Computed values

compound  case  method  remark  result
the gas-phase reaction SiH3(hmds) → SiH2 + SiMe3(NHSiMe3)  hmds: bis(trimethylsilyl)amido  ωB97M(2)//PBE0-D3(BJ)  not checked against measurements  heat of reaction at 298 K (ΔH, negative if exothermic) 280.3 kJ/mol
the gas-phase reaction Hf(MeCp)2Me(OMe) + H2O → Hf(MeCp)2Me(OH) + MeOH  -  CCSD(T)//PBE0-D3(BJ)  not checked against measurements  heat of reaction at 298 K (ΔH, negative if exothermic) 13.4 kJ/mol
gas-phase reaction Pd(hfac)2 + NH3 → Pd(NH2)(hfac) + Hhfac  hfac: hexafluoroacetylacetonato  r2SCAN-D4//PBE0-D3(BJ)  not checked against measurements  heat of reaction at 298 K (ΔH, negative if exothermic) 176.8 kJ/mol
gas-phase reaction between Al(CH3)2Cl and SiCl3 yielding Al(CH3)2 and SiCl4 by abstraction  -  PW6B95-D3(BJ)//ωB97X-D3(BJ)  -  heat of reaction ΔH at 298 K 60.2 kJ/mol